DFT results

- zinc- and zirconium-codoped wurtzite GaN, with 16.7% and 16.7% of cation sites occupied, respectively, (0001) film at +2% biaxial strain, one quasi-random Ga32Zn8Zr8N48 cell: DFT (LDA) (remark: not checked against measurements) electromechanical coupling kt² 14.1 %
- amorphous Si2N2O with 1.7 NH2, 3.4 OH and 3.4 NH per nm², etch step (*NH)(*O)SiF2 + HF(g) + H2O(g) → (*O)SiF3···*NH2 + H2O(g) (HF adding across the Si-N back bond, with H2O as the proton's relay; once the site has reacted with 1 HF), at the Si that starts bonded to F at 1.58, F at 1.60, O at 1.62 and N at 1.68 Å, 1.18 nm² cell: transition-state theory on r²SCAN+rVV10 (remark: this method missed its lab check on barriers; a lower path may exist; its edge-sharing tetrahedra may be unusually reactive; one patch of a glass that a learned potential made; one site of one small amorphous model; the surface is metastable, as it has a lower form) log10 of the rate constant of crossing the barrier in s⁻¹ (from the adsorbed state, 25 °C) -8.8, log10 of the rate constant of crossing the barrier in s⁻¹ (from the adsorbed state, 250 °C) 0.0, log10 of the rate constant of crossing the barrier in s⁻¹ (from the adsorbed state, 600 °C) 4.6